With SevenNet-l3i5 (machine-learned potential), we obtain for rock-salt zinc monoxide a formation energy of -1.3 eV/atom. As measured, ZnO (hexagonal, P63mc) has a formation enthalpy of -350.5 kJ/mol (298 K). With GGA-PBE, we obtain for the neutral Va_La defect in lanthanum pentaphosphide [P2₁/m, monoclinic] (La-rich environment, 36 atoms per supercell) (remark: doubtful: it includes the strain energy of another functional's geometry) a formation energy of 4.7 eV. With HSE06@PBE, we obtain for an ordered Si₀.₅Ge₀.₅(001) slab [C2/m, monoclinic] (slab thickness 6.7 Å, H-passivated) an electron affinity of 3.2 eV. Calculations on Mg substituting for Si (next to 1 Ge and 3 Si) in GeSi3 [P3m1] (1 in 27) with DFT-LDA yield a substitution energy of 1.7 eV. Calculations on Mo2 Se3 Te5 W2 [P3m1, trigonal] with rev-vdW-DF2 yield a calculated widest gap near the Fermi level of 0.434 eV and a calculated gap between filled and empty levels of 0.434 eV. Calculations on a sheet of H1 O2 Sc1 [Cmc2₁, orthorhombic] (N = 2 layers) with r²SCAN+D3(BJ) yield an electron affinity of 0.7 eV. Calculations on Ag3 Au1 Bi1 Pb3 [Pmm2, orthorhombic] with GGA-PBEsol yield a volume of 24 Å³/atom. Calculations on the Cl_S defect in Mo1 S1 Te3 W1 [P3m1, trigonal] (+2.4% biaxial strain in the (0001) plane (indexed on the ordered cell), 1 in 4) with rev-vdW-DF2 (remark: doubtful) yield a net spin moment of the cell of 0.253 μB and a largest spin moment on one atom of 0.088 μB.